According to HSE06 hybrid DFT, the ($\mathrm{Y_{Al}}$ + $\mathrm{Hf_{Al}}$) complex in aluminum nitride (ground-state structure at each charge state q) (remark: not checked against measurements) has a change in charged-state formation energy at E$_F$ = VBM, q = +1, hydrostatic ΔV/V = -1.5% of 406 meV, a change in charged-state formation energy at E$_F$ = VBM, q = +1, hydrostatic ΔV/V = +1.5% of -394 meV, a change in defect formation energy at -2% biaxial strain in the (001) plane for charge state +1, with the Fermi level at the VBM of 825 meV, a change in defect formation energy at +2% biaxial strain in the (001) plane for charge state +1, with the Fermi level at the VBM of -839 meV, a change in defect formation energy at -1% strain under uniaxial stress along [100] for charge state +1, most favorable orientation, Fermi level at the VBM of 139 meV and a change in defect formation energy at +1% strain under uniaxial stress along [100] for charge state +1, most favorable orientation, Fermi level at the VBM of -153 meV. At the HSE06 hybrid DFT level, the ($\mathrm{V_{Ge}}$ + $\mathrm{In_{Ge}}$) complex in germanium (ground-state structure at each charge state q) (remark: the spin is unsure) shows a change in charged-state formation energy at E$_F$ = VBM, q = -1, hydrostatic ΔV/V = -1.5% of -116 meV, a change in charged-state formation energy at E$_F$ = VBM, q = -1, hydrostatic ΔV/V = +1.5% of 102 meV, an E$_f$(ε) − E$_f$(0) for charge state q = -1 with E$_F$ at the VBM, biaxial strain ε = -2% in the (001) plane, most favorable orientation of -358 meV, an E$_f$(ε) − E$_f$(0) for charge state q = -1 with E$_F$ at the VBM, biaxial strain ε = +2% in the (001) plane, most favorable orientation of -51 meV, a change in defect formation energy at -1% strain under uniaxial stress along [110] for charge state -1, most favorable orientation, Fermi level at the VBM of -175 meV and a change in defect formation energy at +1% strain under uniaxial stress along [110] for charge state -1, most favorable orientation, Fermi level at the VBM of -57 meV. According to HSE06 hybrid DFT, the ($\mathrm{V_{As}}$ + $\mathrm{Zn_{Ga}}$) complex in CuAu-I ordered GaInAs$_2$ (alloy with ordered site occupancies, energetically preferred defect structure taken separately for each charge) (remark: not checked against measurements) has a formation energy change ΔE$_{form}$ of the defect in charge state 0 for a -1.5% hydrostatic change in cell volume of -74 meV, a formation energy change ΔE$_{form}$ of the defect in charge state 0 for a +1.5% hydrostatic change in cell volume of 59 meV, a formation energy at -2% (001) biaxial strain relative to the unstrained crystal, q = 0 of -193 meV, a formation energy at +2% (001) biaxial strain relative to the unstrained crystal, q = 0 of 126 meV, a change in defect formation energy at -1% strain under uniaxial stress along [100] of the tetragonal cell for charge state 0, most favorable orientation of -108 meV and a change in defect formation energy at +1% strain under uniaxial stress along [100] of the tetragonal cell for charge state 0, most favorable orientation of -34 meV. According to HSE06 hybrid DFT, the ($\mathrm{Pt_{Si}}$ + $\mathrm{N_{Si}}$) complex in silicon (ground-state structure at each charge state q) has a change in charged-state formation energy at E$_F$ = VBM, q = +1, hydrostatic ΔV/V = -1.5% of -263 meV, a change in charged-state formation energy at E$_F$ = VBM, q = +1, hydrostatic ΔV/V = +1.5% of 250 meV, an E$_f$(ε) − E$_f$(0) for charge state q = +1 with E$_F$ at the VBM, biaxial strain ε = -2% in the (001) plane, most favorable orientation of -396 meV, an E$_f$(ε) − E$_f$(0) for charge state q = +1 with E$_F$ at the VBM, biaxial strain ε = +2% in the (001) plane, most favorable orientation of 545 meV, a change in defect formation energy at -1% strain under uniaxial stress along [110] for charge state +1, most favorable orientation, Fermi level at the VBM of -112 meV and a change in defect formation energy at +1% strain under uniaxial stress along [110] for charge state +1, most favorable orientation, Fermi level at the VBM of 55 meV. At the HSE06 hybrid DFT level, the ($\mathrm{N_{O}}$ + $\mathrm{F_{O}}$) complex in rhombohedral perovskite lanthanum aluminate (ground-state structure at each charge state q) (remark: rough, as the host's stress is far from linear; the supercell may bias an open shell's anisotropy; not checked against measurements) shows a change in charged-state formation energy at E$_F$ = VBM, q = +1, hydrostatic ΔV/V = -1.5% of 67 meV, a change in charged-state formation energy at E$_F$ = VBM, q = +1, hydrostatic ΔV/V = +1.5% of -68 meV, a change in defect formation energy at +2% biaxial strain in the (001) plane for charge state +1, with the Fermi level at the VBM of -88 meV, a change in defect formation energy at -1% strain under uniaxial stress along [100] for charge state +1, most favorable orientation, Fermi level at the VBM of 73 meV and a change in defect formation energy at +1% strain under uniaxial stress along [100] for charge state +1, most favorable orientation, Fermi level at the VBM of -12 meV. According to HSE06 hybrid DFT, Pb on Zn's site in zinc-blende ZnSe (F-43m) (in its lowest form at each charge) (remark: not checked against measurements) has a change in charged-state formation energy at E$_F$ = VBM, q = +1, hydrostatic ΔV/V = -1.5% of 145 meV, a change in charged-state formation energy at E$_F$ = VBM, q = +1, hydrostatic ΔV/V = +1.5% of -140 meV, a change in defect formation energy at -2% biaxial strain in the (001) plane for charge state +1, with the Fermi level at the VBM of 217 meV, a change in defect formation energy at +2% biaxial strain in the (001) plane for charge state +1, with the Fermi level at the VBM of -67 meV, a formation energy relative to the unstrained crystal at -1% strain under [110] uniaxial stress, charge +1, Fermi energy at the valence band edge of 84 meV and a formation energy relative to the unstrained crystal at +1% strain under [110] uniaxial stress, charge +1, Fermi energy at the valence band edge of -16 meV. According to HSE06 hybrid DFT, the ($\mathrm{Cu_{i}}$ + $\mathrm{C_{O}}$) complex in α-quartz silica (No. 154) (ground-state structure at each charge state q) (remark: the spin is unsure; the supercell may bias an open shell's anisotropy; not checked against measurements) has a change in charged-state formation energy at E$_F$ = VBM, q = +1, hydrostatic ΔV/V = -1.5% of 57 meV, a change in charged-state formation energy at E$_F$ = VBM, q = +1, hydrostatic ΔV/V = +1.5% of -50 meV, a change in defect formation energy at -2% biaxial strain in the (001) plane for charge state +1, with the Fermi level at the VBM of 163 meV, a change in defect formation energy at +2% biaxial strain in the (001) plane for charge state +1, with the Fermi level at the VBM of -125 meV, a change in defect formation energy at -1% strain under uniaxial stress along [100] for charge state +1, most favorable orientation, Fermi level at the VBM of 20 meV and a change in defect formation energy at +1% strain under uniaxial stress along [100] for charge state +1, most favorable orientation, Fermi level at the VBM of -47 meV. At the HSE06 hybrid DFT level, C on O's site next to Ge on Al's site in α-Al2O3 (R-3c) (in its lowest form at each charge) (remark: not checked against measurements) shows a change in charged-state formation energy at E$_F$ = VBM, q = -1, hydrostatic ΔV/V = -1.5% of 220 meV, a change in charged-state formation energy at E$_F$ = VBM, q = -1, hydrostatic ΔV/V = +1.5% of -217 meV, a change in defect formation energy at -2% biaxial strain in the (001) plane for charge state -1, with the Fermi level at the VBM of 460 meV, a change in defect formation energy at +2% biaxial strain in the (001) plane for charge state -1, with the Fermi level at the VBM of -654 meV, a change in defect formation energy at -1% strain under uniaxial stress along [100] for charge state -1, most favorable orientation, Fermi level at the VBM of 61 meV and a change in defect formation energy at +1% strain under uniaxial stress along [100] for charge state -1, most favorable orientation, Fermi level at the VBM of -140 meV.